Formula & Case & Theory & Remark & Result \\
\hline
adsorbed SiCl$_{3}$F on Si-terminated TaSi$_{2}$(10$\bar{1}$2) & - & optB88-vdW//rev-vdW-DF2 & the same calculation in rev-vdW-DF2 missed its lab check & adsorption energy E$_{ads}$ (negative = bound) -0.50 eV; reaction energy of formation from gaseous HF, SiH$_{4}$, HCl and H$_{2}$ -4.27 eV \\
amorphous SiO$_{2}$ after drying, with 1.4 free OH/nm² and exposed, strained Si centers & C atom (bonded to 2 H and 2 C; C-C 1.52 to 1.53 Å; one of 2 alike) of intact adsorbed HexSH, surface concentration Γ = 0.69 nm⁻² & r2SCAN on r2SCAN+rVV10 geometries & one small patch, and a learned potential made the glass; the surface is metastable, as it has a lower form & initial-state Bader charge of C (no core hole) 0.14 e; Bader charge on C in the core-hole state, including the charge of the hole -1.06 e; ΔN$_{Bader}$ of the adsorbate (core-hole state minus ground state, overestimates charge transfer) 0.05; spread of the C 1s initial-state shifts across like atoms (highest minus lowest) 0.14 eV \\
gas-phase IrF(NH$_{2}$) fragmenting into Ir(NH$_{2}$) and atomic fluorine & - & r2SCAN-D4//ωB97X-D3(BJ) & not checked against measurements; a ground state's spin is unsure & bond dissociation energy D_0 4.92 eV \\
BaSnO$_{3}$ (perovskite) & biaxially strained (001) film, ε = 0%, space group I4/mcm, pseudo-cubic frame with a ≤ b & GGA-PBEsol & the same calculation in PBEsol on the r2SCAN+rVV10 structure missed its lab check; its symmetry isn't settled; the gap is narrow, which makes responses unsure & high-frequency dielectric constant along a 4.97; ε$_{∞}$ along b 4.99; ε$_{∞}$ along c 4.99 \\
bare Rh(111) & C atom (bonded to 3 H and B, and to Rh of the surface; one of 3 alike) of intact adsorbed BMe3, coverage 1.01 per nm² & r2SCAN ΔSCF on r2SCAN+rVV10 geometries & its lab check passed, but had no case like this & C 1s core-level binding energy relative to E$_{F}$ (calibrated against one experimental peak) 283.60 eV \\
non-crystalline InGaZnO$_{4}$ & O atom (bonded to 2 In and 1 Ga; to 3 In and 1 Ga without the defect; 3.23 Å from the defect) at an O vacancy holding two H (charge +2; as one H on metal and a hydroxyl; the missing O was bonded to 2 Ga and 1 Zn; nearest metals Ga at 1.8 Å, Ga at 1.9 Å, Zn at 2.5 Å, Zn at 3.9 Å and Ga at 3.9 Å) & LAK on r2SCAN geometries & such values missed their lab check; a learned potential made the glass & ¹⁷O quadrupolar coupling constant C_Q 4.19 MHz \\
bare Ru(0001) & ordered monolayer of the thiol C8H18S (R-SH → RS* + ½ H2, R = octyl), 5.29 molecules per nm², 1 per cell & rev-vdW-DF2 & this kind of calculation missed its lab check; such tilts were far too large & off-normal tilt of the molecular chains 30 ° \\
gas-phase reaction Rh(MeCp)(C2H4)2 → Rh(MeCp)(C2H4) + C2H4 & - & a collision-limit estimate on ωB97M(2)//PBE0-D3(BJ) & not checked against measurements & upper limit of log10 k∞ (k∞ in s⁻¹) at 200 °C -1.0; upper limit of log10 k∞ (k∞ in s⁻¹) at 300 °C 2.4; upper limit of log10 k∞ (k∞ in s⁻¹) at 400 °C 4.7 \\
gas-phase reaction TaCl3(OH)2 → TaCl3(OH) + OH & - & a collision-limit estimate on ωB97M-V//PBE0-D3(BJ) & not checked against measurements & upper limit of log10 k∞ (k∞ in s⁻¹) at 200 °C -28.7; upper limit of log10 k∞ (k∞ in s⁻¹) at 300 °C -20.5; upper limit of log10 k∞ (k∞ in s⁻¹) at 400 °C -14.7 \\
F occupying the oxygen site in amorphous 3:2:1 In-Ga-Zn oxide & oxygen site, original nearest neighbors: Zn 2.01 Å, In 2.04 Å, In 2.10 Å & DD-PBE0 & a learned potential made the glass; not checked against measurements; one site in one model & O vacancy filling energy relative to ½F$_{2}$ (q = 0 empty, q = +1 filled, E$_{F}$ at the CBM, negative if exothermic) -3.85 eV; O vacancy filling energy relative to ½F$_{2}$ (q = +2 empty, q = +1 filled, E$_{F}$ at the CBM, negative if exothermic) -4.46 eV \\
a Ga dangling bond (backed by two As and one O) near the interface of Al2O3 on Ga-terminated GaAs(001) & 0.8 Å into the GaAs from interface 1, the upper cation-terminated (001) face of GaAs against Al2O3, total charge 0, reaction: Ga• + H2O → Ga-OH + H & RPBE & one path at one site in one model; the released atom ends up bonded, not free; an end point may not be fully relaxed; not checked against measurements & E$_{TS}$ relative to neutral DB + H$_{2}$O(g) 1.16 eV \\
the reaction CH2CCHCCH* → CHCCHCCH* + H* on Mo(321) & - & harmonic transition-state theory on optB88-vdW//rev-vdW-DF2 & the same calculation in rev-vdW-DF2 missed its lab check on barriers & decadic logarithm of the forward rate coefficient in s⁻¹ at 200 °C 8.9; decadic logarithm of the forward rate coefficient in s⁻¹ at 300 °C 9.6; decadic logarithm of the forward rate coefficient in s⁻¹ at 400 °C 10.1; 300 °C reverse rate constant per site at unit coverages, log10(k/s⁻¹) 5.2; reactive sticking coefficient at 300 °C (log10) 0.0 \\